1. InN4Y3 (space group R-3m), point defect Cd_Y (site 1 of 2), 1/12 substitution: MACE-MPA-0+D3(BJ) (machine-learned potential) ΔE_sub 4.67 eV
2. Co2Zr (space group Fd-3m), point defect Nb_Zr, 1/8 substitution: revPBE (remark: doubtful: it includes the strain energy of another functional's geometry) ΔE_sub 0.59 eV
3. ordered W0.5Mo0.5Te2 (space group P21/m), point defect Sb_W, 1/4 substitution: PBE (remark: doubtful: it includes the strain energy of another functional's geometry) ΔE_sub 1.65 eV
4. Nb2O5 (space group Pbam), point defect N_O (site 3 of 3), 1/20 substitution: PBE (remark: doubtful: it includes the strain energy of another functional's geometry) ΔE_sub 4.61 eV
5. Al4PAs3 (space group R3m), Sn substituting for Al (site 1 of 4), under +3% of biaxial strain in the (0001) plane ({111} on the underlying cubic axes), 1 in 16: PBEsol ΔE_sub 1.38 eV
6. GeS2Sb2Te2 (space group R3m), point defect Pb_Sb (next to 3 S and 3 Te), 1/8 substitution: rev-vdW-DF2 ΔE_sub -0.41 eV
7. γ-Ge3N4 (space group Fd-3m), point defect S_N, 1/16 substitution: r2SCAN (remark: doubtful: it includes the strain energy of another functional's geometry) ΔE_sub 2.89 eV
8. Bi4GdLa3Pt4 (space group P-43m), point defect Zn_Pt, 1/8 substitution: PBE (remark: doubtful) ΔE_sub 2.12 eV
9. Sn2S3Se (space group Imm2), Cl substituting for S (site 2 of 3), 1 in 12: PET-OMat-S (machine-learned potential) ΔE_sub -0.77 eV
10. CHf2N2Zr (space group P3m1), point defect Cl_C, 1/4 substitution: PET-MAD-S 1.6 (machine-learned potential) ΔE_sub 2.26 eV
11. N3TiZr2 (space group P2/m), point defect Pb_Zr (site 3 of 3), 1/8 substitution: optB88-vdW (remark: doubtful: it includes the strain energy of another functional's geometry) ΔE_sub 6.88 eV
12. AlCOSc (space group R-3m), point defect As_C, 1/8 substitution: PBEsol (remark: doubtful) ΔE_sub 1.02 eV
13. InNaSe2 (space group R-3m), point defect P_Se, 1/14 substitution: PBEsol ΔE_sub 2.26 eV
14. CSn (space group P3m1), point defect N_C (site 1 of 3), 1/12 substitution: MACE-MPA-0 (machine-learned potential) ΔE_sub -0.86 eV
15. ordered In0.75Ga0.25S (space group P3m1), point defect Pb_In (site 3 of 3), 1/12 substitution: LDA (remark: doubtful: it includes the strain energy of another functional's geometry) ΔE_sub 1.55 eV
16. HfZr3C4 (space group Pm-3m), Ti substituting for Zr, 1 in 12: SevenNet-l3i5 (machine-learned potential) ΔE_sub 0.40 eV
17. C2NNbZr2 (space group P-3m1), point defect Mo_Nb, 1/4 substitution: r2SCAN ΔE_sub 1.41 eV
18. CuO (space group P63mc), point defect N_O, 1/18 substitution: PBEsol ΔE_sub 2.39 eV
19. tetragonal Si2W, point defect Ta_W, 1/9 substitution: PBE (remark: doubtful: it includes the strain energy of another functional's geometry) ΔE_sub -0.28 eV
20. A15 Mo3Si (space group Pm-3n), point defect As_Si, 1/8 substitution: PET-OMat-S (machine-learned potential) ΔE_sub 1.01 eV
21. Si7Ge (space group Cm), Ga substituting for Ge, 1 in 4: PBE (remark: doubtful: it includes the strain energy of another functional's geometry) ΔE_sub 0.43 eV
22. HfO6Sr2Ti (space group I4/m), point defect Bi_Ti, 1/4 substitution: PBEsol (remark: doubtful) ΔE_sub 7.97 eV
23. IrCo3Si4 (space group R3), Cu substituting for Ir, 1 in 4: PBEsol ΔE_sub 1.41 eV
24. RuAl (space group P4/mmm), Au substituting for Ru, under +3% of biaxial strain in the (001) plane, 1 in 16: PBEsol ΔE_sub -0.40 eV
25. Cr2MnO4 (space group I41md), point defect P_O (site 1 of 2), 1/16 substitution: PBEsol (remark: doubtful) ΔE_sub 4.85 eV
26. Si2Sn (space group P3m1), point defect Al_Si (site 6 of 8), 1/32 substitution: PBE (remark: doubtful: it includes the strain energy of another functional's geometry) ΔE_sub 0.04 eV
27. Y2Sc3N5 (space group C2/m), O substituting for N (next to 3 Sc and 3 Y), 1 in 15: PBE (remark: doubtful: it includes the strain energy of another functional's geometry) ΔE_sub -3.33 eV
28. AsIn (space group R-3m), point defect Cd_In, (111)-oriented, in-plane biaxial strain of +0.8%, 1 of 16 sites doped: MACE-MPA-0 (machine-learned potential) ΔE_sub 0.31 eV
29. NiPdSi2 (space group Pmn21), point defect Fe_Pd, 1/8 substitution: r2SCAN ΔE_sub 0.29 eV
30. Pt3In7 (space group Im-3m), Cd substituting for In (4-fold site), 1 in 28: PET-OMat-S (machine-learned potential) ΔE_sub 0.17 eV
31. N2S2SiV2 (space group P-6m2), point defect O_N (3-fold site), at a (0001) biaxial strain of -2.4% (ordered structure's axes), site fraction 1/8: r2SCAN (remark: doubtful: it includes the strain energy of another functional's geometry) ΔE_sub 0.51 eV
32. HfN2Ta (space group P-6m2), point defect Se_N, 1/18 substitution: PET-MAD-S 1.6 (machine-learned potential) ΔE_sub 5.42 eV